Computed values

Q: What does r2SCAN+rVV10 give for the etch step (*N)2SiF2 + HF(g) + HF(g) → (*N)SiF3 + *NH + HF(g) (HF breaking the Si-N back bond, with a second HF as the proton's relay; once the site has reacted with 1 HF; the site also has a dative bond to *NH2) on β-Si3N4(0001) (F: 6.0 nm⁻², NH: 6.0 nm⁻²) (simulation box with 1.50 nm² in-plane area) (remark: one edge is a state of the slab's back; other bonds change too)?
A: The computed electronic gap of the thin product slab (surface states included, no gas-phase products present) is 4.59 eV.

Task: estimate the HSE06-D3(BJ)//r2SCAN+rVV10 result for the reaction O-H* + O-Ti(OH)3* → (O)2Ti(OH)2* + H2O (condensation; following O-H* + TiCl4 → O-TiCl3* + HCl and then O-TiCl3* + H2O → O-TiCl2(OH)* + HCl and then O-TiCl2(OH)* + H2O → O-TiCl(OH)2* + HCl and then O-TiCl(OH)2* + H2O → O-Ti(OH)3* + HCl; the grafted Ti is bonded to one O and two OH of the surface) on (0001) surface of α-Al2O3, hydroxylated with 15.3 bridging OH per nm² (simulation box cross-sectional area: 1.37 nm2).
Answer: computed thin-slab band gap including surface states before the reaction 5.56 eV, highest occupied orbital energy E_HOMO of the unreacted slab (vacuum level at zero) -6.76 eV, E_LUMO of the slab vs. vacuum (before the step) -1.20 eV, computed band gap of the thin slab at the transition state (surface states included) 5.25 eV, computed final-state band gap Eg of the thin slab (with surface states, without any gas-phase product) 5.70 eV and energy of the slab's highest occupied state with respect to vacuum after reaction and desorption of any gaseous byproduct -6.88 eV

Task: estimate the r2SCAN+rVV10 result for the etch step Cl2(g) → Cl (held as an anion, near the surface but with no covalent bond to it) + Cl (on the site's own Si and its neighbour Ge), with the surface's Si-Ge parted (the first reaction of Cl2 near the Si-Ge back bond of (*Ge)2(*GeCl)SiCl; Ge in place of three of the site's Si neighbours) on Cl-Si(100) surface (2×1, 1 Cl on each dimer atom) (simulation box with 1.18 nm² in-plane area) (remark: its k-points omit Γ, so the gap may be too wide).
Answer: computed band gap of the thin slab before the reaction step, including surface states 1.52 eV, computed thin-slab band gap including surface states at the transition state 1.26 eV and computed bandgap of the thin slab with surface states in the adsorbed-product configuration 1.12 eV

Q: What does HSE06-D3(BJ)//r2SCAN+rVV10 give for the etch step HCl(g) → Cl (on 2 La) + H (on 1 OH) (HCl splitting its H-Cl bond, starting over La and O) on hydroxylated hexagonal La2O3(0001), with 10.0 OH per nm² (simulation box with 1.20 nm² in-plane area) (remark: the surface has many forms, and lower ones may exist; the surface is metastable, as it has a lower form)?
A: The computed band gap of the thin slab before the reaction step, including surface states is 4.35 eV, the slab valence band maximum (VBM) including surface states, relative to vacuum, before reaction is -5.24 eV, the energy of the lowest unoccupied state of the initial slab, referenced to vacuum is -0.89 eV and the computed bandgap of the thin slab with surface states in the adsorbed-product configuration is 5.01 eV.

Task: estimate the HSE06-D3(BJ)//r2SCAN+rVV10 result for the etch step (*O)2SiF2 + HF(g) + NH3(g) → (*O)SiF3 + *OH + NH3(g) (HF breaking the Si-O back bond, with NH3 as the proton's relay; once the site has reacted with 1 HF) on amorphous SiO2 with 1.4 free OH per nm² (at the Si that starts bonded to F at 1.58, F at 1.58, O at 1.59 and O at 1.61 Å, whose 1.59 Å bond breaks, 1.45 nm² cell) (remark: one patch of a glass that a learned potential made; one site of one small amorphous model; other bonds change too; the product has a lower form; the surface is metastable, as it has a lower form).
Answer: computed electronic gap of the thin product slab (surface states included, no gas-phase products present) 6.76 eV, E_HOMO − E_vac of the slab (after the step, any gaseous product desorbed) -8.70 eV and lowest unoccupied energy level of the slab relative to vacuum after the reaction step and removal of any gaseous product -1.94 eV

Task: estimate the r2SCAN+rVV10 result for the etch step (*Ge)2(*SiH)Ge• + CF3I(g) → (*Ge)2(*SiH)GeI + CF3(g) (the dangling bond taking I from CF3I) on hydrogen-passivated Si0.5Ge0.5(100)-2×1 surface with a single H bonded to every dimer atom (simulation box with 1.22 nm² in-plane area) (remark: its k-points omit Γ, so the gap may be too wide; one random arrangement of the alloy).
Answer: computed band gap of the thin slab before the reaction step, including surface states 0.89 eV and computed electronic gap of the thin product slab (surface states included, no gas-phase products present) 1.67 eV

Task: estimate the HSE06-D3(BJ)//r2SCAN+rVV10 result for a neutral As atom on Si's site in clean Si(001)-2×1, strained by −1.5% in its plane (simulation box cross-sectional area: 2.29 nm2) (remark: a carrier lies partly on the slab's underside; its electronic state is in doubt; its k-points omit Γ, so the gap may be too wide).
Answer: computed gap of the thin slab with its surface states (with As in the third atomic layer (between the dimer rows)) 0.19 eV, highest occupied level of the slab (with As in the third atomic layer (between the dimer rows), relative to vacuum) -4.68 eV, lowest unoccupied level of the slab (with As in the third atomic layer (between the dimer rows), relative to vacuum) -4.50 eV, computed gap of the thin slab with its surface states (with As in the third atomic layer (under a dimer row)) 0.31 eV, highest occupied level of the slab (with As in the third atomic layer (under a dimer row), relative to vacuum) -4.79 eV and lowest unoccupied level of the slab (with As in the third atomic layer (under a dimer row), relative to vacuum) -4.48 eV

Task: estimate the r2SCAN+rVV10 result for the etch step (*AsH)(*F)GaF2 → the surface without it + GaF3(g) (GaF3 leaving; once the site has reacted with 3 HF) on pristine GaAs(110) (simulation box with 1.35 nm² in-plane area) (remark: it's only for a move to another site; its k-points omit Γ, so the gap may be too wide; the saddle may be that of another motion).
Answer: computed thin-slab band gap including surface states at the transition state 1.74 eV

Task: estimate the HSE06-D3(BJ)//r2SCAN+rVV10 result for the reaction SiCl4 → SiCl3* + Cl* (dissociative adsorption) on clean anatase TiO2(101) (simulation box cross-sectional area: 1.16 nm2).
Answer: computed thin-slab band gap including surface states before the reaction 4.04 eV, highest occupied orbital energy E_HOMO of the unreacted slab (vacuum level at zero) -8.58 eV, E_LUMO of the slab vs. vacuum (before the step) -4.54 eV, computed band gap of the thin slab at the transition state (surface states included) 3.96 eV and computed post-reaction bandgap of the thin slab with surface states included and the products still adsorbed 3.46 eV

Q: What does HSE06-D3(BJ)//r2SCAN+rVV10 give for the etch step (*Ge)(*GeH)2Ge(OH) + H2O(g) + NH3(g) → (*GeH)2Ge(OH)2 + *GeH + NH3(g) (H2O breaking the Ge-Ge back bond, with NH3 as the proton's relay) on Ge(110), with one H on each top Ge atom (1.36 nm² cell) (remark: its k-points omit Γ, so the gap may be too wide)?
A: The computed band gap of the thin slab before the reaction step, including surface states is 2.47 eV, the slab valence band maximum (VBM) including surface states, relative to vacuum, before reaction is -5.30 eV, the energy of the lowest unoccupied state of the initial slab, referenced to vacuum is -2.83 eV, the computed electronic gap of the thin product slab (surface states included, no gas-phase products present) is 2.49 eV, the E_HOMO − E_vac of the slab (after the step, any gaseous product desorbed) is -5.25 eV and the lowest unoccupied energy level of the slab relative to vacuum after the reaction step and removal of any gaseous product is -2.76 eV.

Q: What does r2SCAN+rVV10 give for the etch step *Ga + *OH + HF(g) + NH3(g) → *Ga-F + H2O(g) + NH3(g) (HF turning OH into H2O, with NH3 as the proton's relay) on hydroxylated β-Ga2O3(010), with 5.8 terminal OH and 5.8 bridging OH per nm² (1.37 nm² cell)?
A: The computed band gap of the thin slab before the reaction step, including surface states is 3.40 eV and the computed electronic gap of the thin product slab (surface states included, no gas-phase products present) is 3.33 eV.

Task: estimate the HSE06-D3(BJ)//r2SCAN+rVV10 result for the reaction O-H* + O-Ta(NMe2)4* → (O)2Ta(NMe2)3* + HNMe2 (later ligand exchange; following O-H* + Ta(NMe2)5 → O-Ta(NMe2)4* + HNMe2; the grafted Ta is bonded to two O and one OH of the surface) on hydroxylated monoclinic HfO2(001), with 7.6 bridging OH per nm² (1.06 nm² cell).
Answer: computed thin-slab band gap including surface states before the reaction 3.91 eV, highest occupied orbital energy E_HOMO of the unreacted slab (vacuum level at zero) -5.38 eV, E_LUMO of the slab vs. vacuum (before the step) -1.47 eV and computed band gap of the thin slab at the transition state (surface states included) 3.24 eV

Q: What does HSE06-D3(BJ)//r2SCAN+rVV10 give for the reaction N-Ga(NMe2)2* + NH3 → N-Ga(NH2)(NMe2)* + HNMe2 (co-reactant's ligand exchange; following N-H* + Ga(NMe2)3 → N-Ga(NMe2)2* + HNMe2; the grafted Ga is bonded to one NH and one NH2 of the surface) on GaN (10-10) facet with one Ga–NH2 bond per top Ga and one N–H bond per top N (simulation box cross-sectional area: 0.99 nm2)?
A: The computed thin-slab band gap including surface states before the reaction is 2.37 eV, the highest occupied orbital energy E_HOMO of the unreacted slab (vacuum level at zero) is -5.11 eV, the E_LUMO of the slab vs. vacuum (before the step) is -2.74 eV, the computed final-state band gap Eg of the thin slab (with surface states, without any gas-phase product) is 3.29 eV, the energy of the slab's highest occupied state with respect to vacuum after reaction and desorption of any gaseous byproduct is -5.49 eV and the slab LUMO energy relative to vacuum after the reaction step (any gaseous product removed) is -2.19 eV.

Task: estimate the HSE06-D3(BJ)//r2SCAN+rVV10 result for the reaction CBr4(g) → CBr3* + Br* (dissociative adsorption; CBr3 goes to the N atom and Br to the Al atom) at two bonded surface atoms (bare Al and bare N) on bare (11-20) face of AlN (simulation box cross-sectional area: 1.07 nm2) (remark: its k-points omit Γ, so the gap may be too wide).
Answer: computed thin-slab band gap including surface states before the reaction 4.75 eV, highest occupied orbital energy E_HOMO of the unreacted slab (vacuum level at zero) -6.55 eV, E_LUMO of the slab vs. vacuum (before the step) -1.80 eV, computed final-state band gap Eg of the thin slab (with surface states, without any gas-phase product) 2.11 eV, energy of the slab's highest occupied state with respect to vacuum after reaction and desorption of any gaseous byproduct -6.20 eV and slab LUMO energy relative to vacuum after the reaction step (any gaseous product removed) -4.09 eV

Q: What does HSE06-D3(BJ)//r2SCAN+rVV10 give for the etch step *In + *PH2 + HF(g) → *In-F + PH3(g) (HF turning PH2 into PH3; once the site has reacted with 2 HF) on pristine InP(110) (simulation box with 1.47 nm² in-plane area) (remark: its k-points omit Γ, so the gap may be too wide)?
A: The computed band gap of the thin slab before the reaction step, including surface states is 2.32 eV, the slab valence band maximum (VBM) including surface states, relative to vacuum, before reaction is -5.91 eV, the energy of the lowest unoccupied state of the initial slab, referenced to vacuum is -3.59 eV, the computed electronic gap of the thin product slab (surface states included, no gas-phase products present) is 2.30 eV, the E_HOMO − E_vac of the slab (after the step, any gaseous product desorbed) is -6.27 eV and the lowest unoccupied energy level of the slab relative to vacuum after the reaction step and removal of any gaseous product is -3.96 eV.

Q: What does HSE06-D3(BJ)//r2SCAN+rVV10 give for the etch step *AsH + HCl(g) → Cl (on 1 In) + *AsH-H (HCl splitting its H-Cl bond; once the site has reacted with 1 HCl) on pristine In0.5Ga0.5As(110) (simulation box with 1.46 nm² in-plane area) (remark: its k-points omit Γ, so the gap may be too wide; the alloy is an ordered stand-in)?
A: The computed band gap of the thin slab before the reaction step, including surface states is 2.02 eV, the slab valence band maximum (VBM) including surface states, relative to vacuum, before reaction is -5.85 eV, the energy of the lowest unoccupied state of the initial slab, referenced to vacuum is -3.83 eV, the computed thin-slab band gap including surface states at the transition state is 2.01 eV and the computed bandgap of the thin slab with surface states in the adsorbed-product configuration is 1.97 eV.